{"compound": "wolframite-type TaScO4", "system": "+2% uniaxial strain along [100], other dimensions held", "method": "DFT (r2SCAN)", "strain-induced change in total energy [meV/atom]": 4.202, "σ (uniaxial, tension positive) [GPa]": 5.733}
{"compound": "rutile SnO2", "system": "+3% shear strain between [001] and [110]", "method": "rigid-ion Morse (force field)", "strain-induced change in total energy [meV/atom]": 4.217, "shear stress τ [GPa]": 3.763}
{"compound": "CoIr3Sb4Te4", "space_group": "R3", "system": "+2.4% biaxial strain in the (0001) plane", "method": "PET-OMat-S (machine-learned potential)", "strain-induced change in total energy [meV/atom]": 16.61, "average in-plane stress (tensile positive) [GPa]": 4.736}
{"compound": "ZnTe", "system": "-1.5% biaxial strain in the (001) plane, other dimensions held", "method": "DFT (PBEsol)", "strain-induced change in total energy [meV/atom]": 4.525, "average in-plane stress (tensile positive) [GPa]": -1.792}
{"compound": "cubic Ca4Po3Te", "space_group": "Pm-3m, cubic", "system": "+3.6% biaxial strain in the (001) plane", "method": "r²SCAN+D3(BJ)-ATM", "strain-induced change in total energy [meV/atom]": 23.09, "average in-plane stress (tensile positive) [GPa]": 2.776}
{"compound": "tetragonal InK3Br4", "space_group": "I4/mmm, tetragonal", "system": "+3.6% biaxial strain in the (001) plane", "method": "DFT (PBEsol)", "strain-induced change in total energy [meV/atom]": 10.44, "average in-plane stress (tensile positive) [GPa]": 1.192}
{"compound": "D03 AlFe3", "system": "+2% biaxial strain in the (001) plane", "method": "MEAM (force field)", "strain-induced change in total energy [meV/atom]": 6.773, "average in-plane stress (tensile positive) [GPa]": 4.529}
{"compound": "RbSiH2", "space_group": "C2", "system": "+2% biaxial strain in the (100) plane", "method": "MS0", "strain-induced change in total energy [meV/atom]": 1.062, "average in-plane stress (tensile positive) [GPa]": 0.380}
{"compound": "In3Ga5P2As6", "space_group": "R3m", "system": "+1.2% shear strain between [1-100] and [0001]", "method": "PET-OMAD-S (machine-learned potential)", "strain-induced change in total energy [meV/atom]": 0.310, "shear stress τ [GPa]": 0.332}
{"compound": "monoclinic Pb6S5", "space_group": "C2/m, monoclinic", "system": "+1% biaxial strain in the (001) plane", "method": "PET-OMAD-S (machine-learned potential)", "strain-induced change in total energy [meV/atom]": 0.735, "average in-plane stress (tensile positive) [GPa]": 0.429}
{"compound": "wurtzite ZnS", "space_group": "P63mc", "system": "+2.25% shear strain between [0001] and [11-20]", "method": "DFT (PBEsol)", "strain-induced change in total energy [meV/atom]": 0.864, "shear stress τ [GPa]": 0.638}
{"compound": "hexagonal SnCu3", "space_group": "P63/mmc, hexagonal", "system": "+0.75% shear strain between [1-100] and [11-20]", "method": "PET-OMAD-S (machine-learned potential)", "strain-induced change in total energy [meV/atom]": -0.013, "shear stress τ [GPa]": 0.041}
{"compound": "orthorhombic ordered In0.25Al0.75N", "space_group": "Amm2, orthorhombic", "system": "-2.4% uniaxial strain along [100], other dimensions held", "method": "DFT (r2SCAN)", "strain-induced change in total energy [meV/atom]": 8.094, "σ (uniaxial, tension positive) [GPa]": -9.135}
{"compound": "cubic RuLuNaH6", "space_group": "F-43m, cubic", "system": "+2.25% shear strain between [110] and [001]", "method": "DFT (r2SCAN)", "strain-induced change in total energy [meV/atom]": 0.741, "shear stress τ [GPa]": 1.164}
{"compound": "B2PAs", "space_group": "P-4m2", "system": "-3.6% uniaxial strain along [100], other dimensions held", "method": "GFN1-xTB (tight binding)", "strain-induced change in total energy [meV/atom]": 19.18, "σ (uniaxial, tension positive) [GPa]": -14.19}
{"compound": "alpha-BeO", "system": "+1.5% biaxial strain in the (11-20) plane", "method": "PET-MAD-S 1.6+D3(BJ) (machine-learned potential)", "strain-induced change in total energy [meV/atom]": 4.695, "average in-plane stress (tensile positive) [GPa]": 7.369}